Calculated properties

PBE+D3(BJ) predicts that trigonal Cd2CaP2(11-20) [#164] (4.3 Å thick) has an electron affinity of 3.55 eV.

PBE+D3(BJ) gives a sheet of monoclinic Ga6TeSe5 [#8] (2-layer stack) (remark: doubtful) an electron affinity of 3.87 eV.

PBEsol gives orthorhombic TiGeO4(010) [#65] (9.6 Å thick) an electron affinity of 6.70 eV.

HSE06 predicts that a (11-20) film of Al2CaSi2 (approx. thickness 8 Å, Mg instead of the outermost Ca) has an electron affinity of 4.01 eV.

BLYP gives a sheet of ordered Hf0.5Zr0.5S2 an electron affinity of 4.98 eV.

PBE predicts that Au substituting for Cd in a sheet of CdBr2 (1 in 12) has an electron affinity of 5.78 eV.

optB88-vdW gives a sheet of rhombohedral ZrHf2S6 [#148] (1L) an electron affinity of 5.50 eV.

PBEsol predicts that orthorhombic Cu2SrO3(100) [#65] (3.9 Å thick) has an electron affinity of 4.51 eV.

PBE+D3 predicts that orthorhombic GaIn4P2As3(100) [#44] (6.4 Å thick) has an electron affinity of 4.54 eV.

PBE+D3(BJ) predicts that trigonal ordered ZnSe0.5Te0.5(11-20) [#156] (6.3 Å thick) has an electron affinity of 3.59 eV.

PBEsol predicts that the (0001) surface of SnO2 [P3221] (10.4 Å film) has an electron affinity of 5.63 eV. When SnO2 (phase not stated) is measured, the electron affinity is 4.3 eV (conduction band minimum relative to vacuum).

r²SCAN predicts that the (010) surface of YSc2In2N5 [Imm2] (6.9 Å film) has an electron affinity of 2.79 eV.

PBE+D3 gives the (110) surface of In2Si2O7 [C2/m] (10.5 Å film) an electron affinity of 5.13 eV.

LDA gives tetragonal GaIn2As3(100) [#119] (6.3 Å thick) an electron affinity of 4.87 eV.

r²SCAN gives a sheet of BaCaBi2S4F2 an electron affinity of 4.25 eV.

PBE gives the (11-20) surface of CdZnTe2 [P3m1] (6.6 Å film) an electron affinity of 3.43 eV.

LDA predicts that a sheet of rhombohedral GaInSSe [#160] (1L) (remark: doubtful) has an electron affinity of 4.80 eV.

LDA gives a sheet of trigonal Pt4O4SeS3 [#156] (1L) (remark: doubtful) an electron affinity of 4.55 eV.

LDA predicts that a sheet of rhombohedral GeSiO3 [#148] (1L) has an electron affinity of 1.86 eV.

PBE gives the (11-20) surface of Mg4SiGe [R-3m] (11.2 Å film) an electron affinity of 3.79 eV.

PBE gives the (110) surface of zinc-blende AlP [F-43m] (11.7 Å film) an electron affinity of 4.43 eV.

HSE06 predicts that trigonal ordered Cd0.5Hg0.5Te(11-20) [#156] (6.9 Å thick) has an electron affinity of 3.68 eV.

vdW-DF-cx predicts that the (100) surface of HfO2 [P42/nmc] (3.6 Å film) has an electron affinity of 2.26 eV. As measured, HfO2 (phase not stated) has an electron affinity of 2.5 eV.

PBE+D4 predicts that tetragonal Cd3F2Br4(100) [#139] (12.2 Å thick) has an electron affinity of 5.28 eV.